DFT results

crystal & space group & method & remark & result & measured \\
\hline
cubic iron silicide (Fe₁₃Si₃) & Pm3̄m, #221 & DFT (r2SCAN) & - & atomic volume 11.3 Å³ per atom & - \\
orthorhombic La-Mg-Zn compound LaMgZn₁₀ & Pmmm, #47 & DFT (r2SCAN) & - & modulus of rigidity 41.8 GPa; modulus of elasticity in tension 107 GPa; Poisson's ratio (μ) 0.27; ρ_calc 6.67 g/cm3; bulk modulus B 78.5 GPa; universal anisotropy index A^U 0.71 & - \\
hexagonal calcium nickel germanide (CaNi₃Ge₂) & P6₃/mmc, #194 & DFT (r2SCAN) & metallic, and in good metals electrons carry most of the heat & Pugh's ratio B/G 2.50; vl 4.99 km s⁻¹; shear-wave speed cs 2.55 km s⁻¹; average speed of sound 2.86 km s⁻¹; Debye temp. 341 K; lower limit of lattice thermal conductivity 0.90 W m⁻¹ K⁻¹ & - \\
Sr2CaSb2 & P-3m1 & r2SCAN + SOC & - & valence-band spin splitting 0.00 meV; α (VB spin splitting) 0.00 eV Å; conduction-band spin splitting Δc 0.00 meV; spin-splitting strength α in the conduction band 0.00 eV Å & - \\
monoclinic Y₄TeSe₂S & P2/m, #10 & hybrid DFT (HSE06) & - & computed band gap including spin-orbit coupling 0.00 eV & - \\
orthorhombic scandium iridium silicide (ScIrSi) & Pnma, #62 & DFT (r2SCAN) & - & 3d orbital population per Sc atom (occupied states) 1.9; EF-referenced center of mass of the occupied Sc 3d partial DOS -2.46 eV; 5d orbital population per Ir atom (occupied states) 8.1; EF-referenced center of mass of the occupied Ir 5d partial DOS -3.50 eV; 3p orbital population per Si atom (occupied states) 3.0; EF-referenced center of mass of the occupied Si 3p partial DOS -3.98 eV & - \\
tetragonal Cu-Ga compound CuGa₅ & I4/mcm, #140 & DFT (r2SCAN) & - & mean Bader effective charge QB of Cu -0.31 e; mean Bader effective charge QB of Ga 0.06 e & - \\
monoclinic sodium chromium vanadium oxide (Na₃Cr₂VO₆) & C2/m, #12 & r2SCAN+U & - & electron m* (∥ b) 2.1 mₑ; electron effective mass me* at 8° to [101] 3.3 mₑ; electron effective mass me* at 4° to [101̄] 9.4 mₑ & - \\
orthorhombic Sr-Pt-Cd compound SrPtCd & Pnma, #62 & DFT (r2SCAN) & - & EFG Vzz (Sr) 3.13 ×10²¹ V/m²; EFG asymmetry parameter η at the Sr site 0.01; abs(CQ) for Sr 23.1 MHz; highest NQR transition frequency for Sr 3.84 MHz; EFG Vzz (Cd) -3.59 ×10²¹ V/m²; EFG asymmetry parameter η at the Cd site 0.46 & - \\
orthorhombic MgPoO₃ & Pnma, #62 & r2SCAN shifted to the HSE06 gap + SOC & - & refractive index in the long-wavelength limit 2.34; ion-clamped dielectric constant 5.49; refractive index n (λ = 589 nm) 2.46; Δn(λ → ∞) 0.116; 589 nm birefringence 0.138; Abbe number (νd) 15 & - \\
triclinic C₂H₁₀CeCl₃O₃ & P1̄, #2 & hybrid DFT (HSE06) & - & computed band-gap energy 4.64 eV & - \\
Zr4MnZn3 & P4/mmm & DFT (r2SCAN) & - & 4d orbital population per Zr atom (occupied states) 3.4; EF-referenced center of mass of the occupied Zr 4d partial DOS -1.85 eV; 3d orbital population per Mn atom (occupied states) 5.6; EF-referenced center of mass of the occupied Mn 3d partial DOS -2.61 eV; 3d orbital population per Zn atom (occupied states) 9.9; EF-referenced center of mass of the occupied Zn 3d partial DOS -7.35 eV & - \\
rhombohedral rubidium lithium tantalum oxide (RbLi₆TaO₆) & R3̄m, #166 & DFT (r2SCAN) & - & EFG Vzz (Rb) -4.48 ×10²¹ V/m²; EFG asymmetry parameter η at the Rb site 0.00; abs(CQ) for Rb 14.5 MHz; highest NQR transition frequency for Rb 7.23 MHz; EFG Vzz (Li) 0.24 ×10²¹ V/m²; EFG asymmetry parameter η at the Li site 0.28 & - \\
orthorhombic BaCuPO₄F & P2₁2₁2₁, #19 & DFT (r2SCAN) & - & 2p orbital population per O atom (occupied states) 5.1; centre of gravity of the occupied O 2p states with respect to the top of the valence band -3.75 eV; 2p orbital population per F atom (occupied states) 5.8; centre of gravity of the occupied F 2p states with respect to the top of the valence band -4.18 eV & - \\
triclinic Li₂TeO₃ (lithium tellurite) & P1̄, #2 & r2SCAN+rVV10 shifted to the HSE06 gap & - & index of refraction at 589 nm for light polarized 32° from the c-axis 1.77; refractive index at 589 nm in a direction 16° from the b axis 1.91; real part of the refractive index at 589 nm with the electric field 43° off the a axis 1.94 & - \\
BaAu2GeS4 & C2221 & DFT (r2SCAN) & - & energy spacing of the two uppermost valence bands 0.55 eV & - \\
tetragonal Ti-In compound Ti₃In & I4/mmm, #139 & DFT (r2SCAN) & - & Fermi-level density of states 0.62 per eV per atom & - \\
orthorhombic cesium uranium oxide (Cs₃U₂O₇) & Cmcm, #63 & r2SCAN+U & - & electron effective mass for density of states calculations 32 mₑ; effective conduction band density of states (300 K) 4.4e+21 cm⁻³; splitting between the lowest CB and the next like-spin CB 0.00 eV; energy separation to the opposite-spin conduction band minimum 0.03 eV; valence-band density-of-states effective mass 28 mₑ; effective DOS Nv (T = 300 K) 3.7e+21 cm⁻³ & - \\
rhombohedral zirconium gallium carbide (Zr₂GaC) & R3̄m, #166 & DFT (r2SCAN) & - & volume-specific absorption cross-section σ_abs/V of a small sphere in H₂O (400–700 nm) 14 μm²/μm³; volume-specific absorption cross-section σ_abs/V of a small sphere in H₂O (700–1350 nm) 5.2 μm²/μm³ & - \\
monoclinic potassium barium tin phosphide (K₄Ba₂SnP₄) & Cc, #9 & r2SCAN+rVV10 & - & mean Bader basin volume V_Bader of K 23.5 Å3; mean Bader basin volume V_Bader of Ba 29.4 Å3; mean Bader basin volume V_Bader of Sn 21.4 Å3; mean Bader basin volume V_Bader of P 42.8 Å3 & - \\
cubic trisodium antimonide & - & hybrid DFT (HSE06) & - & computed Eg^dir 1.15 eV; computed band gap including spin-orbit coupling 0.96 eV; computed smallest same-k valence-to-conduction gap with SOC 0.96 eV & Na3Sb (hexagonal, Na3As type, P63/mmc): band gap 1.1 eV (n-type); Na3Sb (hexagonal, P63/mmc): band gap 1.1 eV (n-type photocathode) \\
quadruple perovskite PrCu3Mn4O12 & Im-3 & r2SCAN+U & - & mean Bader effective charge QB of Pr 2.22 e; mean Bader effective charge QB of Cu 1.23 e; mean Bader effective charge QB of Mn 1.97 e; mean Bader effective charge QB of O -1.15 e & - \\
C13H10F3NO2 & P-1 & r2SCAN+rVV10 shifted to the HSE06 gap & - & computed onset–gap separation (E_onset − E_gap) 0.16 eV; photon energy hν at the 10 per micron onset of direct absorption 2.52 eV; absorption coefficient at 589 nm from direct transitions 0.00 per μm; ideal solar conversion efficiency of a 0.5 micron thick PV cell without phonon-assisted absorption 10.7 % & - \\
trigonal hafnium nitride (Hf₆N) & P3̄1c, #163 & DFT (r2SCAN) & - & mean Bader effective charge QB of Hf 0.33 e; mean Bader effective charge QB of N -2.00 e & - \\
trigonal silver cadmium gallium fluoride (AgCdGaF₆) & P3̄1c, #163 & DFT (r2SCAN) & - & 4d orbital population per Ag atom (occupied states) 10; centre of gravity of the occupied Ag 4d states with respect to the top of the valence band -0.57 eV; 4d orbital population per Cd atom (occupied states) 10; centre of gravity of the occupied Cd 4d states with respect to the top of the valence band -6.98 eV; 4s orbital population per Ga atom (occupied states) 0.4; centre of gravity of the occupied Ga 4s states with respect to the top of the valence band -7.28 eV & - \\
triclinic CuS₃I & P1, #1 & r2SCAN+rVV10 & - & ΔE_hull 79 meV/atom; E_coh 3.01 eV/atom; ρ_calc 3.71 g/cm3; DFT+SOC formation energy -0.045 eV/atom & - \\
LaBiCu2O2S2 & P4mm & DFT (r2SCAN) & - & in-plane (ab) electron effective mass 0.23 mₑ; electron mass parallel to the c-axis 0.97 mₑ & - \\
hexagonal Sr-In compound SrIn₅ & P6/mmm, #191 & DFT (r2SCAN) & - & plasma energy 5.70 eV; √⟨v_F²⟩ 8.79 ×10⁵ m/s; ρ·λ 14.5 ×10⁻¹⁶ Ω m²; lowest plasma frequency ωp 4.28 eV; maximum Drude plasma frequency 6.29 eV; ρ × λ (best axis) 12.6 ×10⁻¹⁶ Ω m² & - \\
Rb2K3US6 & C2/m & r2SCAN+rVV10 & - & local magnetic moment on U -0.20 Bohr magnetons & - \\
Fe3NiRh4 & Pmmm & DFT (r2SCAN) & - & mean Bader effective charge QB of Fe 0.70 e; mean Bader effective charge QB of Ni 0.18 e; mean Bader effective charge QB of Rh -0.57 e & - \\
Rh4Zn2AlSn & P4/mmm & DFT (r2SCAN) & - & atomic volume 14.1 Å³ per atom & - \\
orthorhombic CrCm₂SbO₇ & Imma, #74 & r2SCAN+U & - & total magnetization 3 μB per formula unit; net magnetization 0.25 T & - \\